{"formula": "YScInN3", "sg": "Imm2", "xc": "r²SCAN0", "computed largest Eg near the Fermi energy [eV]": 3.313, "computed E_gap (HOMO-LUMO) [eV]": 3.313}